Computed values

At the PBEsol level, Cd2Hg3SeTe4 (C2) shows a mixing energy relative to Cd5SeTe4 and Hg5SeTe4 in the I-4 structure of 1.366 meV per atom.